First-principles data

Formula; Case; Theory; Mo 3d5/2 binding energy (referenced to the Fermi level, calibrated to one measured line) [eV]; Mo 3d5/2 BE shift from the substrate signal [eV]
Mo(110)-(2×1)-O (θ = 1/2, 3-fold hollow sites); "surface Mo atom (bonded to H, 2 O and 10 Mo; 1.1 Å below the adsorbate-free surface's top heavy atom) beside adsorbed atomic H, coverage 0.89 per nm²"; PBEsol ΔSCF on r2SCAN+rVV10 geometries; 228.26; 0.36